DFT results

Formula & System & Method & Remark & Initial-state O 1s core-level binding energy shift relative to the O average in the defect-free film [eV] & O 1s BE shift (initial state only, same atom, defective minus pristine) [eV] \\
\hline
amorphous InGaZnO$_{4}$ & O atom (bonded to 1 In, 1 Ga and 2 Zn; 3.85 Å from the defect) at interstitial H (charge -1; as a hydroxyl; nearest metals Zn at 2.4 Å, Zn at 2.5 Å, Ga at 2.5 Å, Ga at 2.5 Å and In at 2.8 Å) & DFT-r2SCAN & not checked against measurements; a learned potential made the glass; metals trap two of the electrons, and in HSE06 such forms are almost never as stable as charge +1; without the cell's charged background, about 0.2 eV higher per unit of positive charge; with the core hole its sign may differ & 0.16 & 0.00 \\
amorphous In-Ga-Zn-O (In:Ga:Zn = 2:1:1) & O atom (bonded to 2 In and 1 Ga; 2.91 Å from the defect) at interstitial H (charge -1; as H on metal; nearest metals Zn at 1.7 Å, Zn at 1.7 Å, In at 2.5 Å, Ga at 3.0 Å and Zn at 3.2 Å) & DFT-r2SCAN & not checked against measurements; a learned potential made the glass; usually not the lowest form at this charge; without the cell's charged background, about 0.2 eV higher per unit of positive charge; with the core hole its sign may differ & -0.02 & -0.11 \\
a-InGaO (In:Ga = 1:1) & O atom (bonded to 2 In and 1 Ga; 2.88 Å from the defect) at an O vacancy holding two H (charge +2; as one H on metal and a hydroxyl; the missing O was bonded to 1 In and 2 Ga; nearest metals In at 2.0 Å, Ga at 2.2 Å, Ga at 2.2 Å, Ga at 3.2 Å and In at 3.3 Å) & DFT-r2SCAN & not checked against measurements; a learned potential made the glass; the structure isn't a minimum in HSE06; without the cell's charged background, about 0.2 eV higher per unit of positive charge; with the core hole its sign may differ & 0.40 & 0.11 \\
amorphous In-Zn oxide (In:Zn = 1:3) & O atom (bonded to 2 In and 2 Zn; 2.68 Å from the defect) at interstitial H (charge -1; as a hydroxyl; nearest metals Zn at 2.6 Å, In at 2.7 Å, In at 2.8 Å, Zn at 2.9 Å and Zn at 2.9 Å) & DFT-r2SCAN & not checked against measurements; a learned potential made the glass; it may ionize in a larger cell; metals trap two of the electrons, and in HSE06 such forms are almost never as stable as charge +1; without the cell's charged background, about 0.2 eV higher per unit of positive charge; with the core hole its sign may differ & 0.30 & -0.06 \\